Compound	Symmetry	Case	Method	Remark	Result
Sr2Sc2O5	P4/mmm	under biaxial strain of -2.25% in the (100) plane	PBEsol	-	strain energy per atom 5.408 meV atom⁻¹; direction-averaged in-plane stress σ_ip (positive for tension) -2.995 GPa
In2Al5P5Sb2	R3m	under uniaxial strain of +1.5% in the [11-20] direction	r2SCAN	-	strain energy per atom 1.735 meV atom⁻¹; applied uniaxial stress (σ > 0 for tension) 1.520 GPa
LaPdInGa2	Imm2	under biaxial strain of +1.5% in the (100) plane	SevenNet-l3i5 (machine-learned potential)	-	strain energy per atom 2.428 meV atom⁻¹; direction-averaged in-plane stress σ_ip (positive for tension) 1.180 GPa
CrPtPdNi	P2/m	+1.6% (010) biaxial strain, out-of-plane dimension fixed	SevenNet-l3i5 (machine-learned potential)	-	strain energy per atom 9.760 meV atom⁻¹; direction-averaged in-plane stress σ_ip (positive for tension) 6.958 GPa
TiRh	P4/mmm	applied [100]–[001] shear of +1.5%	MACE-MPA-0 (machine-learned potential)	-	strain energy per atom 0.501 meV atom⁻¹; shear stress σ_s 0.717 GPa
CoPt2	I4/mmm	+2% (001) biaxial strain, out-of-plane dimension fixed	PBEsol	doubtful	strain energy per atom 19.80 meV atom⁻¹
Ag2PdO2	Immm	+2% biaxial strain in the (010) plane, other dimensions held	PBEsol	-	strain energy per atom 5.719 meV atom⁻¹; direction-averaged in-plane stress σ_ip (positive for tension) 3.557 GPa
Cd2Sn2AsSb3	C2	-2.25% (100) biaxial strain, out-of-plane dimension fixed	PBEsol	-	strain energy per atom 11.35 meV atom⁻¹; direction-averaged in-plane stress σ_ip (positive for tension) -2.484 GPa